DFT results

At the r²SCAN level, SrNiPd2In4 in No. 166 shows an In 5p electron count per atom (filled states) of 2.2 and a mean energy of the filled indium 5p states measured from the Fermi level of -3.02 eV.
According to r²SCAN, La2Zn3Al6 in No. 189 has an Al 3p electron count per atom (filled states) of 2.4 and a mean energy of the filled aluminum 3p states measured from the Fermi level of -2.99 eV.
According to r²SCAN, SrPd8P2 in No. 12 has an elastic stiffness constant C44 of 64.2 GPa, an elastic stiffness constant C55 of 57.7 GPa, an elastic stiffness constant C66 of 47.3 GPa, an elastic stiffness constant C15 of 4.7 GPa, an elastic stiffness constant C25 of -3.1 GPa and an elastic stiffness constant C35 of 24.3 GPa.
At the r2SCAN+rVV10 level, TlYIn2Br6 in No. 146 shows a rate of change of the band gap with pressure of -486 meV/GPa, a calculated band gap volume deformation potential of 4.18 eV, a calculated direct band gap deformation potential ∂Eg,dir/∂ln V of 3.23 eV and a hydrostatic bulk modulus of 8.6 GPa.
At the r2SCAN+rVV10 level, Sr2Pt3AuBi4 in No. 115 shows a density of 11.5 g/cm3.
At the r2SCAN+U level, MgMn2(PO4)2F2 in No. 2 shows a ratio of bulk modulus to shear modulus of 1.64, a vl of 7.07 km s⁻¹, a sound velocity vT (shear mode) of 4.10 km s⁻¹, a vm of 4.55 km s⁻¹, a ΘD of 597 K and a minimum lattice thermal conductivity of 1.7 W m-1 K-1.
According to r²SCAN, NaScAs2O7 in C2 has an electronic band gap at the r2SCAN level without SOC of 4.62 eV.
At the r²SCAN level, ScRh2B3 in No. 63 shows a density of 7.34 g/cm3.